DFT results

tetragonal Zr₂Ag₃ (space group I4/mmm), point defect Nb_Zr, sublattice concentration 1/10 | r2SCAN | substitution energy 0.86 eV
Hf2VN3 (space group P-3m1), W substituting for V, 1 in 4 | HSE06 (remark: doubtful) | substitution energy 2.19 eV
monoclinic Ag₃BiTe₄ (space group C2/m), point defect S_Te (next to 4 Ag and 2 Bi), sublattice concentration 1/12 | MACE-MPA-0 (machine-learned potential) | substitution energy 0.09 eV
tetragonal CrCuAl (space group P4/nmm), point defect Zn_Al, sublattice concentration 1/8 | PBEsol | substitution energy 0.65 eV
CaZnSbH (space group R3m), Sn substituting for Sb, 1 in 8 | PET-OMat-S (machine-learned potential) | substitution energy 1.04 eV
tetragonal ZrTi₂Nb₂N₅ (space group I4mm), point defect C_N (next to 5 Ti and 1 Zr), sublattice concentration 1/25 | r2SCAN | substitution energy 1.32 eV
Li2Ba2SbBi (space group P-6m2), As substituting for Bi, 1 in 4 | WC (remark: doubtful: it includes the strain energy of another functional's geometry) | substitution energy -0.22 eV
Hf4CuGaC2 (space group P-6m2), Ni substituting for Cu, 1 in 4 | PET-OMat-S (machine-learned potential) | substitution energy -0.22 eV
rhombohedral In₆GaN₇ (space group R3̄), point defect Y_In, sublattice concentration 1/12 | r2SCAN+SOC (remark: doubtful: it includes the strain energy of another functional's geometry) | substitution energy -4.20 eV
orthorhombic Ag₂BiO₃ (space group Pnn2), point defect Au_Ag (3-fold site), sublattice concentration 1/8 | SOGGA (remark: doubtful: it includes the strain energy of another functional's geometry) | substitution energy 0.57 eV
rhombohedral Pt₃Pd₅ (space group R3̄m), point defect Au_Pd (site 3 of 3), sublattice concentration 1/20 | r2SCAN | substitution energy 0.05 eV
rhombohedral MgYSc₄Se₈ (space group R3m), point defect S_Se (next to 1 Mg and 3 Sc), sublattice concentration 1/16 | LDA (remark: doubtful: it includes the strain energy of another functional's geometry) | substitution energy -0.57 eV
orthorhombic Al₃BP₃As (space group Pmm2), point defect Sb_As, sublattice concentration 1/4 | MACE-MPA-0+D3(BJ) (machine-learned potential) | substitution energy 1.13 eV
hexagonal PuNi₅ (space group P6/mmm), point defect Au_Ni (6-fold site), sublattice concentration 1/30 | r2SCAN (remark: doubtful) | substitution energy 0.15 eV
rhombohedral Sb₃Te₂ (space group R3̄m), point defect I_Te, sublattice concentration 1/26 | PBEsol | substitution energy -0.57 eV
trigonal Zn₈S₃Se₃Te₂ (space group P3m1), point defect As_Te (site 1 of 2), sublattice concentration 1/6 | r2SCAN | substitution energy 0.76 eV
tetragonal CuGaSiSe₄ (space group I4̄), point defect Zn_Ga, sublattice concentration 1/5 | r2SCAN+SOC | substitution energy 0.57 eV
triclinic CrRh₂Se₄ (space group P1̄), point defect Ir_Rh, sublattice concentration 1/8 | PBEsol | substitution energy 0.63 eV
Ti4Nb4Si5Ge3 (space group Pm), As substituting for Si (site 3 of 5), 1 in 10 | HSE06 (remark: doubtful: it includes the strain energy of another functional's geometry) | substitution energy 0.12 eV
stannite copper zinc tin selenide, point defect W_Cu, sublattice concentration 1/8 | vdW-DF2 (remark: doubtful: it includes the strain energy of another functional's geometry) | substitution energy 2.02 eV
Mg6YAg4 (space group P-6m2), Mn substituting for Mg (13-fold site), 1 in 18 | LDA (remark: doubtful: it includes the strain energy of another functional's geometry) | substitution energy 1.99 eV
cubic PdAl₂ (space group Fm3̄m), point defect Ti_Al, sublattice concentration 1/32 | PBEsol (remark: doubtful) | substitution energy 0.85 eV
rhombohedral Ag₃NO₃Se (space group R3c), point defect Bi_Se, sublattice concentration 1/4 | r2SCAN+rVV10 | substitution energy 1.32 eV
Mg2ScWO6 (space group R3), Li substituting for Mg (site 2 of 2), 1 in 8 | PBEsol | substitution energy -0.16 eV